Calculated properties

We ran rev-vdW-DF2 on interstitial N in the subsurface of Ni/Si-terminated NiSi(010) (b shortest, c longest (b < a < c), N layer of 5.2 nm⁻², 3 per cell, least tightly bound atom in the most stable site at depth ≤ 2.15 Å, with the others still on the surface) and found that its lowest of the three vibrational frequencies of N (host atoms fixed) is 399 1/cm, its vibrational wavenumber of N in the frozen host (intermediate mode of three) is 621 1/cm and its highest of the three N normal-mode frequencies in a rigid host is 774 1/cm.
We ran rev-vdW-DF2 on N_ad on ScSi(010) (Sc termination) (c < a < b, 1.7 N nm⁻², lowest-energy position) (remark: run without spin, though it may be magnetic) and found that its lowest of the three vibrational frequencies of N (host atoms fixed) is 337 1/cm, its vibrational wavenumber of N in the frozen host (intermediate mode of three) is 376 1/cm and its highest of the three N normal-mode frequencies in a rigid host is 519 1/cm.
We ran rev-vdW-DF2 on N adsorbed on Co/Si-terminated CoSi(100) (adsorbate density 10.3 N nm⁻² (8/cell), lowest-energy position of the weakest-bound atom, remaining adsorbates on the surface) (remark: metastable, as a structure with another adatom moved lies over 1 eV lower) and found that its lowest of the three vibrational frequencies of N (host atoms fixed) is 364 1/cm, its vibrational wavenumber of N in the frozen host (intermediate mode of three) is 434 1/cm and its highest of the three N normal-mode frequencies in a rigid host is 795 1/cm.
We ran r²SCAN on an additional N atom in a-Ta<sub>50</sub>N<sub>32</sub>O<sub>18</sub> (strongest binding site in one cell, Ta neighbor distances 2.06/2.11/2.14/2.20 Å) (remark: a most stable site has a host atom moved to another place, and a lower one may have been missed; a learned potential made the glass) and found that its lowest of the three N vibrational frequencies with host atoms fixed is 327 1/cm, its frequency of the second-lowest of the three nitrogen vibrational modes with the host held fixed is 447 1/cm and its highest of the three normal-mode frequencies of nitrogen in a rigid host is 600 1/cm.
When interstitial N in the subsurface of Al/Ru-terminated RuAl(110) (adsorbate density 5.3 N nm⁻² (4/cell), lowest-energy subsurface position of the weakest-bound atom for depths down to 2.15 Å, remaining adsorbates on the surface) is calculated with rev-vdW-DF2, the lowest of the three vibrational frequencies of N (host atoms fixed) is 386 1/cm, the vibrational wavenumber of N in the frozen host (intermediate mode of three) is 512 1/cm and the highest of the three N normal-mode frequencies in a rigid host is 636 1/cm.
When N_ad on NiAl(100) (Al termination) (most favorable site, 1.5 N atoms nm⁻²) is calculated with rev-vdW-DF2, the lowest of the three vibrational frequencies of N (host atoms fixed) is 372 1/cm, the vibrational wavenumber of N in the frozen host (intermediate mode of three) is 394 1/cm and the highest of the three N normal-mode frequencies in a rigid host is 407 1/cm.
When the transition state of nitrogen in-diffusion at the (111) surface of molybdenum (the least strongly bound of 5.8 N/nm² adsorbed atoms (3 per cell), the others staying on the surface, on the path between its preferred site in the top 2.15 Å and its preferred site 2.15 to 4.3 Å below the surface) is calculated with rev-vdW-DF2, the ν<sub>⊥</sub>(N) (lower of two modes perpendicular to the path, fixed host) is 544 1/cm and the N vibrational frequency (higher of two transverse modes, frozen lattice) is 658 1/cm.
When interstitial N in the subsurface of Si/Ti-terminated Ti<sub>5</sub>Si<sub>3</sub>(0001) (2.1 nitrogen atoms per nm², in the most stable of the sites lying up to 2.15 Å under the surface) is calculated with rev-vdW-DF2, the lowest of the three vibrational frequencies of N (host atoms fixed) is 458 1/cm, the vibrational wavenumber of N in the frozen host (intermediate mode of three) is 504 1/cm and the highest of the three N normal-mode frequencies in a rigid host is 506 1/cm.